Within PBEsol ΔSCF on r2SCAN+rVV10 geometries, a Si atom (in ClHSi; bonded to H and Cl, and to 2 O of the surface) of the adsorbed product of the step O-H* + O-SiHCl2* → (O)2SiHCl* + HCl (earlier: SiHCl3 binds at O-H and loses Cl as HCl) on amorphous SiO2 with 4.1 OH per nm² (coverage 0.69 per nm²) (remark: not checked against measurements; one small patch, and a learned potential made the glass; the surface is metastable, as it has a lower form; the product may have lower forms) is found to have a Si 2p3/2 XPS chemical shift with respect to Si bound to H and 3 Cl in gas-phase SiHCl3 of -0.86 eV.